- ordered RuAl₁.₇₅In₁.₂₅ (Cm): PBEsol+DMFT largest persistent d-electron local moment in the paramagnet 0.039 Bohr magnetons, maximum equal-time d-shell moment 1.391 Bohr magnetons, QP mass enhancement 1.062
- TaAu4 (I4/m): HSE06 hybrid DFT formation energy 0.04 eV atom⁻¹
- Ta2W4Mo (R-3m), +1.6% uniaxial strain along [0001]: EAM (force field) (remark: without LO-TO splitting) highest-frequency Γ mode without LO–TO splitting 217 cm-1
- Ga₂IrCu (Fm-3m): DFT-LDA formation energy -0.20 eV atom⁻¹
- SrSnWO6 (P312): r2SCAN+D3(BJ)-ATM (remark: without LO-TO splitting) highest-frequency Γ mode without LO–TO splitting 785 cm-1
- Li₂ThSr₂S₅ (C2/m): r2SCAN meta-GGA volume per atom 23.3 Å³/atom
- ZrLi₄S₄ (I-42m): GGA-PBEsol formation energy -1.34 eV atom⁻¹
- PbCdAg₂Se₂Te₂ (Fmm2): r2SCAN+rVV10 volume per atom 31.1 Å³/atom
- TiSnO4 (Cmmm), on the lattice of HfSnO4: PBEsol+U calculated minimum vertical band gap 1.448 eV
- LaSr (P-3m1): WC D(E) averaged from about 0.2 eV below to about 0.2 eV above EF 1.501 states/eV per atom
- AuPtCa₂P₂ (P-6m2): r2SCAN meta-GGA volume per atom 20.4 Å³/atom
- barium bismuth oxyborate (C2/m): SevenNet-l3i5 (machine-learned potential) bulk modulus B 40 GPa
- NbAl3 (Pm-3m): DFT-LDA D(E) averaged from about 0.2 eV below to about 0.2 eV above EF 0.541 states/eV per atom, Fermi-surface average of vF 5.419 10⁵ m/s
- PdCaBr₅ (C2/c): GGA-PBEsol formation energy -1.17 eV atom⁻¹
- WRuCoCu (Pmmm): GGA-PBEsol formation energy 0.12 eV atom⁻¹
- ZrN (P-62m): r2SCAN meta-GGA density 6.625 g cm⁻³, average nearest-neighbor distance 2.218 Å, unit-cell edge length a 5.474 Å, length of lattice vector c 3.050 Å, N-site bond length averaged over the 5 nearest neighbours 2.248 Å [observed: ZrN (Fm-3m): density = 7.18 g/cm³]
- Al₃In₂As₃P₂ (Imm2): PET-OMat-S (machine-learned potential) GH 35.23 GPa, Young's modulus (Voigt–Reuss–Hill average) 89.15 GPa, Poisson's ratio (Hill) 0.265, empirically estimated Vickers hardness 5.319 GPa, isotropic aggregate VP 5.231 km/s, transverse sound velocity vt of the polycrystalline aggregate 2.956 km/s
- InHg₂AgSe₄ (I-42m), (001) in-plane biaxial strain of -3%: HSE06 hybrid DFT volume per atom 28.3 Å³/atom
- SnPtMg (F-43m): PET-OMAD-S (machine-learned potential) GH 29.50 GPa, Young's modulus (Voigt–Reuss–Hill average) 80.16 GPa, stiffness matrix element C11 131.7 GPa, stiffness matrix element C12 75.96 GPa, stiffness matrix element C44 30.63 GPa, Poisson's ratio (Hill) 0.359
- Al₂Rh₃La (P6/mmm): r2SCAN meta-GGA density 7.970 g cm⁻³, average nearest-neighbor distance 2.620 Å, unit-cell edge length a 5.673 Å, length of lattice vector c 3.749 Å, Rh-site bond length averaged over the 8 nearest neighbours 2.663 Å
- Zn₇MgS₆Se₂ (P3m1): r2SCAN meta-GGA calculated minimum vertical band gap 2.159 eV
- TlAg₂CsCl₄ (P2/m), fixed CsK₂TlCl₄ cell: r2SCAN meta-GGA softest optical mode frequency at q = 0 (negative if unstable) -34.09 cm-1, mean clamped-ion dielectric constant 3.089, isotropically averaged refractive index n(λ → ∞) 1.758
- wurtzite CdSe (P63mc), +0.8% biaxial strain in the (11-20) plane: r2SCAN meta-GGA (remark: without LO-TO splitting) highest-frequency Γ mode without LO–TO splitting 182 cm-1
- PbZnF₆ (R-3): r2SCAN meta-GGA formation energy -2.29 eV atom⁻¹
- Pt₁₀WMn (C2/m): HSE06 hybrid DFT (remark: not the ground state; doubtful) D(E) averaged from about 0.4 eV below to about 0.4 eV above EF 0.596 states/eV per atom
- GaGe5 (P-3m1): HSE06 hybrid DFT D(E) averaged from about 0.2 eV below to about 0.2 eV above EF 0.428 states/eV per atom
- TaCuPtPd (I-4m2): GGA-PBEsol Debye temperature from elastic constants 282.9 K
- HfTiSe2Te2 (P-3m1), +0.5% uniaxial strain along [11-20]: BEEF-vdW volume per atom 27.4 Å³/atom
- CdZn₂TeO₆ (R3): HSE06 hybrid DFT (remark: doubtful) hole effective mass (harmonic mean over directions) 1.960 m0
- WGe (P4/nmm): HSE06 hybrid DFT D(E) averaged from about 0.2 eV below to about 0.2 eV above EF 0.147 states/eV per atom
- VSn2S3Se3 (R3): r2SCAN meta-GGA D(E) averaged from about 0.2 eV below to about 0.2 eV above EF 0.279 states/eV per atom
- Cu₃C (P6₃22): r2SCAN meta-GGA density 7.714 g cm⁻³, average nearest-neighbor distance 1.954 Å, unit-cell edge length a 4.665 Å, length of lattice vector c 4.628 Å, C-site bond length averaged over the 6 nearest neighbours 1.954 Å